Q: What does LDA on r2SCAN+rVV10 geometries give for a freestanding (111)-oriented film of cubic ZrO₂ (P4̄3m, 5 cation layers thick) (at -6% biaxial strain, bare, held to its symmetry) (remark: not checked against measurements)?
A: The energy of the bulk counterpart under the same strain above the strain-free bulk P21/c phase is 208.9 meV per cation.

Task: estimate the rev-vdW-DF2 result for Ir6 on S-deficient monolayer MoS₂ (freestanding, one S vacancy per 16 top S sites) (lowest total energy among the structures sampled, no cluster-surface reaction) (remark: the same calculation in r2SCAN+rVV10 missed its lab check; each separated part has a vacancy of its own; rests on an intact structure that is metastable against reacting with the surface).
Answer: single-atom removal energy, referenced to an isolated adatom on the surface -0.33 eV

Q: What does rev-vdW-DF2 give for the reaction Al(CH3)2(Cp)* → Al(CH3)(Cp)* + CH3* on Al/Co-terminated CoAl(110) (remark: this method missed its lab check; no saddle, as the path falls straight to the products; the top lies below the separated reactants or products)?
A: The energy of the highest point on the proposed path relative to the adsorbed reactant is -0.06 eV and the Ea,app along the proposed path (gas-phase reactant as reference) is -1.96 eV.

Q: What does r2SCAN give for GaN (gallium nitride) (P6₃mc) (hexagonal wurtzite, stretched by the same strain along both axes in (112̄0), thickness unconstrained)?
A: The separation of the gallium–nitrogen neighbours most extended by the load when biaxially strained by 10% is 2.142 Å and the separation of the gallium–nitrogen neighbours most extended by the load when biaxially strained by 12% is 2.195 Å.